Calculated properties

IrCo2AgAl4 [R-3m, No. 166]
functional: SevenNet-l3i5 (machine-learned potential)
c44: 39.09 GPa
polycrystalline Poisson's ratio ν (Hill average): 0.377
longitudinal sound speed in the polycrystalline material: 5.126 km s⁻¹
polycrystalline shear wave velocity: 2.280 km s⁻¹
θ_D^el: 323.4 K

Sr2CuP2O8 [C2/m, No. 12]
functional: hybrid DFT (HSE06)
remark: not the ground state
calculated electronic band gap: 3.67 eV

Cu3Au-type PtCu3, Ca-on-Pt substitution (Ca_Pt), substituted fraction x = 1/8
functional: DFT (r2SCAN)
density of states within about 0.4 eV of the Fermi energy: 0.339 states/eV per atom

AgZn4 [I4/mmm, No. 139], neutral vacant Ag site (Va_Ag), cell size N_atoms = 25
functional: DFT (PBEsol)
density of states within about 0.4 eV of the Fermi energy: 0.281 states/eV per atom